{"compound": "dissociation of cyclo[CH2CH2CH2CHCHCH]* into chd* and H* on the Mo(111) surface", "system": "chd: 1,3-cyclohexadiene", "method": "harmonic transition-state theory on RPBE//rev-vdW-DF2", "log10 of the rate constant of the forward reaction in s⁻¹ at 200 °C": 10.6, "log10 of the rate constant of the forward reaction in s⁻¹ at 300 °C": 11.1, "log10 of the rate constant of the forward reaction in s⁻¹ at 400 °C": 11.4, "log10 of the reverse rate constant in s⁻¹ at 300 °C, per site at unit coverages": 7.9}